{"formula": "amorphous Al2O3 with 7.2 F per nm²", "case": "ligand transfer F* + SiHCl(CH3)2 → H* + SiFCl(CH3)2, which hands H to a top Al atom (originally bonded to 2 O and 2 F), 1.11 nm² cell", "xc": "rev-vdW-DF2//r2SCAN+rVV10", "remark": "r2SCAN+rVV10 missed its lab check on barriers; one patch of a glass that a learned potential made; the barrier may be largely the molecule's release from another site; the surface is metastable, as it has a lower form", "activation barrier (from the adsorbed state) [eV]": 1.16, "transition-state energy (relative to the separated reactants) [eV]": 0.38, "reverse barrier (from the adsorbed products) [eV]": 0.57, "overall barrier (largest rise from any state to a later one, desorption included) [eV]": 1.16}
{"formula": "bulk LiF", "sg": "Fm-3m", "case": "etch reaction LiF(s) + HNMe2(g) → Li(NMe2)(g) + HF(g)", "xc": "rev-vdW-DF2//r2SCAN+rVV10", "remark": "only r2SCAN+rVV10 has a lab check's verdict", "overall reaction energy per atom removed [eV]": 4.40}
{"formula": "the aqueous cleavage of the Si-Si bond of SiH2(OH)-SiF3 (a cluster model of silicon) by F⁻", "case": "3 further explicit waters, etchant at 1 mol/L, associative path", "xc": "r2SCAN-D4/SMD//B3LYP-D4", "remark": "this method missed its lab check", "Gibbs energy of the fourth transition state relative to the separated reactants (Si-O forms and H transfer, 25 °C) [kJ/mol]": 4.1, "Gibbs energy of the product complex relative to the separated reactants (25 °C) [kJ/mol]": -76.9}
{"formula": "loss of one H atom from adsorbed HN(CH₃)₂ to the Mo(111) surface, leaving N(CH₃)₂* and H*", "xc": "rev-vdW-DF2", "N-H distance in the transition state (breaking bond) [Å]": 1.43, "magnitude of the transition state's imaginary frequency (rigid slab) [cm-1]": 1127, "net Bader charge on the adsorbate in the transition state [e]": -0.34, "zero-point correction to the forward barrier [eV]": -0.22}
{"formula": "α-quartz O₂Si", "case": "C-for-O substitution (C_O), net spin moment: 1 μB for charge +1, 2 μB for charge 0, metastable defect configuration for charge 0", "xc": "DD-r2SCAN", "remark": "one charge is never the lowest (negative U)", "mass-weighted displacement ΔQ between the charge states (+1/0) [amu^½ Å]": 11.91, "largest displacement of an atom between the charge states (+1/0) [Å]": 0.90}
{"formula": "Al in hcp Ru at the symmetric tilt grain boundary with boundary plane (10-11) and rotation axis [1-210]", "case": "Γ = 1/0.66 atoms/nm²", "xc": "DFT-r2SCAN", "remark": "only its sign was checked against measurements", "Rice-Wang change in the work of separation per solute atom (negative if embrittling) (solute at its most stable site on either fracture surface) [eV]": -0.62, "change in the work of separation per area (solute at its most stable site on either fracture surface) [J/m²]": -0.15}
{"formula": "CW", "sg": "P-6m2, hexagonal", "case": "solute Si atoms, Δμ_i ≤ 0 and vacancy E_f ≥ 0 as the only bounds on the rich limits, no limits from other compounds", "xc": "PBEsol on r2SCAN geometries", "remark": "not checked against measurements", "equilibrium activation energy of diffusion as an interstitial, from its most stable site (W-rich) [eV]": 5.01, "equilibrium activation energy of diffusion as an interstitial, from its most stable site (C-rich) [eV]": 4.51}
{"formula": "ZrCp(NMe2)3 adsorbed on Ge(100)-(2×1), with one Cl on each dimer atom", "case": "coverage 0.78 per nm², reacted: split into ZrC9H17N2Cl (with Cl from the surface, unbound) and C2H6N (on Ge), 1 Zr-N bond opened", "xc": "rev-vdW-DF2//r2SCAN+rVV10", "remark": "not checked against measurements; other products may be lower", "reactive adsorption energy from the gas (negative if exothermic) [eV]": -1.37}
{"formula": "gas-phase EI fragmentation AlOF + e⁻ → [AlF]⁺ + O + 2e⁻", "xc": "PBE0-D3(BJ)//ωB97X-D3(BJ)", "remark": "not checked against measurements", "thermochemical threshold energy at 0 K [eV]": 13.54}
{"formula": "gas-phase reaction AlH2(N(CH3)2) → AlH(N(CH3)2) + H", "xc": "a collision-limit estimate on CCSD(T)//PBE0-D3(BJ) with Lindemann falloff", "remark": "not checked against measurements", "log10 of an upper bound on the rate constant in s⁻¹ (300 °C, in 100 Pa of N2)": -15.8}
{"formula": "Al₃Li", "sg": "Pm-3m, cubic", "case": "Li antisite on the Al site (Li_Al)", "xc": "PBEsol + dilute-defect thermodynamics with r2SCAN vibrations", "remark": "not checked against measurements", "log10 of the equilibrium concentration per lattice site at 400 °C (stoichiometric crystal)": -2.1, "log10 of the equilibrium concentration per lattice site at 400 °C (0.2 at.% excess Al)": -2.1, "log10 of the equilibrium concentration per lattice site at 400 °C (0.2 at.% excess Li)": -2.0}
{"formula": "gas-phase reaction La(iBu)3 → LaH(iBu)2 + Me2C=CH2", "xc": "ωB97M(2)//PBE0-D3(BJ)", "remark": "not checked against measurements; the saddle lies below the separated products", "activation enthalpy at 298 K (one step) [kJ/mol]": 71.2}
{"formula": "beta-Ga₂O₃", "case": "C–Ti defect pair (C_O–Ti_Ga), lowest-energy configuration for each charge state", "xc": "DFT-r2SCAN", "remark": "its two charges lie on unlike sites or axes; not checked against measurements", "transition level above valence band (+1/-1) [eV]": 2.32, "pressure coefficient of the transition level's height above the valence band (+1/-1) [meV/GPa]": 12, "pressure coefficient of the transition level's depth below the conduction band (+1/-1) [meV/GPa]": 33}
{"formula": "hole-induced peroxide defect in amorphous InGaZnO₄ (self-trapped holes, net charge +2)", "case": "on atoms up to a few Å from a valence-band-edge O atom initially bound to Ga at 1.79 Å and to Zn at 1.90 and 2.05 Å, Fermi energy at the conduction band edge, with respect to the perfect film", "xc": "DD-PBE0", "remark": "a learned potential made the glass; not checked against measurements, and a related check on crystals missed; one site in one model", "formation energy (charge +2) [eV]": 4.01}
{"formula": "fluorinated (110) face of rutile-phase SnO₂ with, per square nanometer, 4.7 terminal and 4.7 bridging fluorine atoms and an additional 6.2 adsorbed HF", "case": "reaction HF(g) → HF(surface, split or whole), 1.29 nm² slab cell", "xc": "rev-vdW-DF2//r2SCAN+rVV10", "remark": "not checked against measurements; a rebuilt layer, which a real surface needn't reach; sensitive to the slab's thickness", "mean reaction energy (from zero up to this coverage) [eV]": -0.51, "mean reaction energy (from 4.7 per nm² up to this coverage) [eV]": -0.66}
{"formula": "Co(0001) (clean) vs. a-SiO₂ (4.1 OH nm⁻²)", "case": "initial uptake of tricarbonyl(trimethylenemethane)ruthenium after the inhibitor (dimethylamino)trimethylsilane (100 Pa; a layer with a one-molecule gap in each cell wherever it stays), at 10 Pa precursor", "xc": "transition-state theory on rev-vdW-DF2//r2SCAN+rVV10 (no better than guessing on published processes)", "remark": "this method missed its lab check on sticking probabilities; first steps on ideal surfaces, not a film's selectivity; one patch of a glass that a learned potential made; the limits are for a further step that takes 1 s or no time; the reference surface relaxed to a lower form; the slab has a lower form; this approach missed its lab check on selectivity; uptake on Co(0001) may be too high; uptake on SiO2 is rough", "lower limit of log10 of the uptake rate on Co(0001) over that on SiO2 (250 °C)": 16.8, "upper limit of log10 of the uptake rate on Co(0001) over that on SiO2 (250 °C)": 19.3}